First-principles data

Calculations on Mg in the fcc-Cu Σ9(111)/(-1-15)[1-10] asymmetric tilt GB (Γ = 1/1.00 atoms/nm²) with DFT-r2SCAN (remark: not checked against measurements) yield an E(solute at its most stable site on either fracture surface) − E(solute on a substitutional site in bulk Cu) of -0.82 eV.